ωB97M-V//ωB97X-D3(BJ) predicts that the gas-phase DEA reaction SOI2 + e⁻ → SOI + I⁻ (remark: not checked against measurements) has a 0 K thermochemical threshold energy of -2.03 eV.
PBE0-D3(BJ)//ωB97X-D3(BJ) gives the ionizing electron–W(C2H4)(CO)5 collision producing W(C2H4)(CO)4 + CO⁺ + 2e in the gas phase (remark: not checked against measurements) a 0 K thermochemical threshold energy of 15.65 eV.
ωB97M-V//ωB97X-D3(BJ) gives the gas-phase dissociative electron attachment e⁻ + MoCl(NMe2) → Mo(NMe2)⁻ + Cl (remark: not checked against measurements) a 0 K thermochemical threshold energy of 3.93 eV.
PBE0-D3(BJ)//ωB97X-D3(BJ) gives the gas-phase dissociative electron attachment e⁻ + MoO2Cl → MoOCl⁻ + O (remark: not checked against measurements; a ground state's spin is unsure) a 0 K thermochemical threshold energy of 4.73 eV.
CCSD(T)//ωB97X-D3(BJ) gives the gas-phase ion-pair formation e⁻ + GeH(NH2)3 → GeH(NH2)2⁺ + NH2⁻ + e⁻ (remark: not checked against measurements) a 0 K thermochemical threshold energy of 9.30 eV.
B2GP-PLYP-D3(BJ)//ωB97X-D3(BJ) predicts that the electron-induced heterolytic cleavage BCl(OH)2 → B(OH)2⁺ + Cl⁻ in the gas phase (remark: not checked against measurements) has a 0 K thermochemical threshold energy of 8.37 eV.
CCSD(T)//ωB97X-D3(BJ) gives the fragmentation of gaseous SnO(OH)2 into SnO(OH) and OH⁻ upon electron capture (remark: not checked against measurements) a 0 K thermochemical threshold energy of 1.36 eV.
r2SCAN-D4//ωB97X-D3(BJ) predicts that the gas-phase dissociative ionization e⁻ + SiCl2(OiPr) → SiCl2 + OiPr⁺ (rearranged) + 2 e⁻ (remark: not checked against measurements) has a 0 K thermochemical threshold energy of 8.90 eV.
PBE0-D3(BJ)//ωB97X-D3(BJ) gives the gas-phase ion-pair formation e⁻ + P(NMe2)2 → P(NMe2)⁺ + NMe2⁻ + e⁻ (remark: not checked against measurements) a 0 K thermochemical threshold energy of 9.21 eV.
B2GP-PLYP-D3(BJ)//ωB97X-D3(BJ) predicts that the gas-phase dissociative ionization e⁻ + SiCl3(StBu) → SiCl3 + StBu⁺ (rearranged) + 2 e⁻ (remark: not checked against measurements) has a 0 K thermochemical threshold energy of 10.07 eV.
PBE0-D3(BJ)//ωB97X-D3(BJ) gives the gas-phase dissociative ionization e⁻ + AlCl2(dmp) → AlCl(dmp)⁺ + Cl + 2 e⁻ (dmp: 3-dimethylaminopropyl) (remark: not checked against measurements) a 0 K thermochemical threshold energy of 10.61 eV.
CCSD(T)//ωB97X-D3(BJ) gives the gas-phase ion-pair formation e⁻ + GaH2(NHMe) → GaH2⁻ + NHMe⁺ (rearranged) + e⁻ (remark: not checked against measurements) a 0 K thermochemical threshold energy of 8.55 eV.